Q: What does r2SCAN+rVV10 give for a slab model of the tetragonal ZrO2 (101) surface (P42/nmc, free-standing, 5 cation layers) (indexed on a 3.6 × 3.6 × 5.2 Å cell, with 4 H2O taken up on each face per 45 Å² cell) (remark: not checked against measurements; sensitive to the arrangement of H; the k-mesh can miss a band edge)?
A: The electron affinity from the bulk CBM, averaged over both surfaces is 1.28 eV.

Task: estimate the r2SCAN+rVV10 result for a slab model of the tetragonal HfO2 (001) surface (P42/nmc, free-standing, 6 cation layers) (indexed on a 3.6 × 3.6 × 5.2 Å cell, with 2 × (O replaced by 2 F) on each face per 25 Å² cell) (remark: not checked against measurements; it may have no barrier to the lower form; only metastable; the k-mesh can miss a band edge).
Answer: electron affinity from the bulk CBM, averaged over both surfaces 3.55 eV

Task: estimate the one-shot HSE06 on r2SCAN+rVV10 orbitals and geometries result for an m-Hf0.5Zr0.5O2 (010) slab in vacuum (P21/c, 6 cation layers) (Hf and Zr in alternate planes, with 1 H2O taken up on each face per 27 Å² cell) (remark: not checked against measurements; sensitive to the arrangement of H; the k-mesh can miss a band edge).
Answer: electron affinity χ referenced to the bulk CBM on the side with the higher vacuum level 2.38 eV and E_vac − E_CBM(bulk) at the face with the lower vacuum level 2.15 eV

Q: What does r2SCAN+rVV10 give for a free-standing (110)-cut slab of CaF₂-type CeO2 (Fm-3m) containing 8 cation planes (with 2 HF taken up on each face per 42 Å² cell) (remark: not checked against measurements; sensitive to the arrangement of H; the k-mesh can miss a band edge)?
A: The electron affinity χ referenced to the bulk CBM on the side with the higher vacuum level is 6.51 eV and the E_vac − E_CBM(bulk) at the face with the lower vacuum level is 4.61 eV.